Calculated properties

| compound | symmetry | case | method | remark | result | observed |
|---|---|---|---|---|---|---|
| ZrAuGa2 | P4/mmm | - | r²SCAN | - | bulk modulus B_0 126 GPa | - |
| PtTl₂ | I4/mcm | - | r2SCAN+rVV10 | - | heat of formation -0.11 eV per atom | - |
| ordered Mg₀.₂₅Hg₀.₂₅Zn₀.₅S | I4̄2m | - | G0W0@r2SCAN (with r2SCAN's spin-orbit coupling added) | - | theoretical spin-orbit-corrected G0W0 minimum direct gap 3.04 eV; theoretical energy difference between the lowest direct and fundamental quasiparticle gaps (G₀W₀ including spin–orbit coupling) 0.00 eV | - |
| Ba₈Ca₇HgMo₈F₅₆ | P1 | (011̄) face | r2SCAN+U | may be polar | E_surf 0.49 J m-2 | - |
| Ti₇Co₁₆PbGe₈ | Fm3̄m | - | r²SCAN | - | atomic volume 12.5 Å3/atom | - |
| YInSe3 | Pnma | - | r2SCAN+rVV10 | - | heat of formation -1.36 eV per atom | - |
| AgZn₂AlTe₄ | I4̄2m | - | r2SCAN+rVV10 | - | heat of formation -0.46 eV per atom | - |
| fcc aluminum | - | (100) face | r²SCAN | - | work function Φ 4.33 eV | work function 4.3 eV (single crystal, (100) face, photoelectric threshold) |
| ordered Ge₀.₅Si₀.₅S₂ | I4̄ | - | an optimally tuned hybrid with spin-orbit coupling | - | theoretical energy band gap 4.20 eV | - |
| BaCu₂O₂ | I4₁/amd | - | r2SCAN+rVV10 | - | heat of formation -1.52 eV per atom | - |
| KCdAs | P4/nmm | - | r²SCAN | - | shear modulus 17 GPa; Young's modulus of elasticity 44 GPa | - |
| CuCdAlTe₃ | I4̄2d | - | HSE06 | - | theoretical energy band gap 1.89 eV | - |